- germanium dangling bond back-bonded to three germanium atoms near the interface of GeO2 with Ge(110), 0.9 Å into the Ge from interface 1: HISS (remark: one site in one model; the same calculation in HSE06 failed its lab check on Si and SiC) transition level above valence band of Ge (0/-1) 0.39 eV
- near-interface H interstitial in HfO2/Ge(001), 0.4 Å into the Ge from interface 2, the lower (001) face of Ge against HfO2, bonded to 1 O at charge +1, bonded to 1 O at charge -1: r²SCAN (remark: one site in one model; one charge is only metastable; includes a wider rearrangement of the stack; its rebonding leaves an atom further out short of a bond; the H stays a proton, with its electrons on the stack's own atoms; its depth differs with its charge; the same calculation in HSE06 missed its lab check) transition level above valence band of Ge (0/-1) -0.81 eV
- interstitial H near the interface of Al2O3 on Ge(001), 5.8 Å into the amorphous Al2O3 from interface 2, the lower (001) face of Ge against Al2O3, bonded to 1 O at charge +1, bonded to 2 Al at charge -1: r²SCAN (remark: one site in one model; one charge is only metastable; includes a wider rearrangement of the stack; its depth differs with its charge; the same calculation in HSE06 missed its lab check) transition level above valence band of Ge (+1/-1) 1.45 eV
- interstitial H near the interface of pseudomorphic Ge on Si(001), 4.1 Å into the Si from interface 1, bonded to 2 Si at charge +1, bonded to 1 Si at charge -1: r²SCAN (remark: one site in one model; one charge is only metastable; the same calculation in HSE06 missed its lab check) transition level above valence band of Ge (0/-1) -0.41 eV